Computed values

PbZn4Se5 in #119 | optB88-vdW (remark: doubtful: it includes the strain energy of another functional's geometry) | energy of formation: -0.59 eV per atom
EuMg2 in #191 | MACE-MPA-0 (machine-learned potential) (remark: doubtful: it relaxed to a cell whose proportions differ from the given one's by over 8%) | energy of formation: -0.05 eV per atom
Pd2Fe2Co3 in R3m | r²SCAN | energy of formation: 0.01 eV per atom
Ba4PbO5 in #87 | rSCAN | energy of formation: -2.48 eV per atom
Ag2PdHg2Cl8 in #12 | rVV10 | energy of formation: -0.65 eV per atom
NiAg4Al5 in #156 | LDA (remark: doubtful: it includes the strain energy of another functional's geometry) | energy of formation: -0.13 eV per atom
Rh6SnPb in Cm | AM05 (remark: doubtful: it includes the strain energy of another functional's geometry) | energy of formation: -0.06 eV per atom
Sn5S3Te2 in Immm | r2SCAN+rVV10 | energy of formation: -0.37 eV per atom